DFT results

At the rVV10 level, a neutral iridium monovacancy in CuIrCl6 [No. 12] (32-atom cell, from the pure elements) shows a formation energy of 3.70 eV.

At the DFT-r2SCAN level, a neutral gold monovacancy (11-fold site) in Au4Ag7 [No. 187] (33-atom cell, Au-rich) (remark: doubtful) shows a formation energy of 0.63 eV.

According to BEEF-vdW, a neutral phosphorus monovacancy in CsCaP [No. 129] (48-atom cell, from the pure elements) (remark: doubtful: it includes the strain energy of another functional's geometry) has a formation energy of 3.91 eV.

According to DFT-r2SCAN, a neutral calcium monovacancy in calcium metagermanate [No. 148] (40-atom cell, from the pure elements) has a formation energy of 9.28 eV.